Computed values

With EAM (force field), we obtain for CoFeTaTi [#216] (remark: without LO-TO splitting) a highest-frequency Γ mode without LO–TO splitting of 273 cm-1.
Calculations on thallium substituting for indium in CrInSr$_3$O$_6$ [#167] (1/4 substitution) with DFT-r2SCAN (remark: not the ground state) yield a ΔE$_{sub}$ of 2.51 eV.